Task: estimate the rev-vdW-DF2 result for the CCHCH2CHCCHCH2CO* + O* → CCHCH2CHCCCH2CO* + OH* step on the (111) surface of Ir (remark: the barrier may be too low, as DFT didn't follow the whole path).
Answer: transition-state C–H bond length for the bond being broken 1.44 angstrom, dTS(H-O), forming bond 1.14 angstrom, magnitude of the imaginary vibrational wavenumber at the saddle point, slab kept rigid 870 1/cm, net atomic Bader charges summed over the adsorbate in the transition state -1.23 e and change in forward activation energy on including zero-point energy -0.16 eV

Task: estimate the PBEsol + transition-state theory with r2SCAN vibrations result for intermetallic HfAl in #63 (0.2 at.% excess Al) (remark: the same calculation in r2SCAN missed its lab check on diffusion in compounds; a lower path may exist).
Answer: activation energy for net-transport (non-tracer) diffusion of whole formula units along the c axis at 300 °C 3.91 eV, base-10 logarithm of the formula-unit diffusion coefficient for net, non-tracer transport parallel to c, in cm²/s, at 100 °C -55.0, base-10 logarithm of the formula-unit diffusion coefficient for net, non-tracer transport parallel to c, in cm²/s, at 300 °C -36.8 and base-10 logarithm of the formula-unit diffusion coefficient for net, non-tracer transport parallel to c, in cm²/s, at 400 °C -31.7